Simulation summary

| formula | symmetry | case | theory | result | observed |
|---|---|---|---|---|---|
| B1 ZnO | - | uniaxial strain ∥ [001]: -0.75% | PBEsol on HSE06 bands with spin–orbit coupling | one-third of the trace of the electron mobility tensor at 300 K 396.2 cm² V⁻¹ s⁻¹; electron mobility parallel to the applied stress at 300 K 397.2 cm² V⁻¹ s⁻¹; mean electron mobility transverse to the applied stress at 300 K 395.7 cm² V⁻¹ s⁻¹ | unstrained ZnO (wurtzite, P63mc): electron mobility = 200 cm²/(V s) (bulk) |
| Hf3N4 | R-3m | - | PBEsol on HSE06 bands with spin–orbit coupling | one-third of the trace of the electron mobility tensor at 300 K 77.98 cm² V⁻¹ s⁻¹; 300 K electron mobility parallel to the basal plane 83.09 cm² V⁻¹ s⁻¹; electron mobility parallel to c at 300 K 67.75 cm² V⁻¹ s⁻¹; directionally averaged hole mobility at 300 K 220.1 cm² V⁻¹ s⁻¹; mobility of holes parallel to the basal plane at T = 300 K 196.2 cm² V⁻¹ s⁻¹; c-axis hole mobility at 300 K 267.9 cm² V⁻¹ s⁻¹ | - |
| InAlPAs | R3m | +3% biaxial strain in the (0001) plane | PBEsol on HSE06 bands with spin–orbit coupling | one-third of the trace of the electron mobility tensor at 300 K 2606 cm² V⁻¹ s⁻¹; electron mobility at 300 K averaged over directions in the strained plane 2819 cm² V⁻¹ s⁻¹; electron mobility perpendicular to the strained plane at 300 K 2181 cm² V⁻¹ s⁻¹; ⟨μh⟩ in the strained plane (300 K) 64.06 cm² V⁻¹ s⁻¹ | - |
| Ba1 N2 Zr1 | P4/nmm | - | PBEsol on HSE06 bands with spin–orbit coupling | one-third of the trace of the electron mobility tensor at 300 K 82.16 cm² V⁻¹ s⁻¹; 300 K electron mobility parallel to the basal plane 123.2 cm² V⁻¹ s⁻¹; electron mobility parallel to c at 300 K 0.111 cm² V⁻¹ s⁻¹; directionally averaged hole mobility at 300 K 45.90 cm² V⁻¹ s⁻¹; mobility of holes parallel to the basal plane at T = 300 K 62.31 cm² V⁻¹ s⁻¹; c-axis hole mobility at 300 K 13.09 cm² V⁻¹ s⁻¹ | - |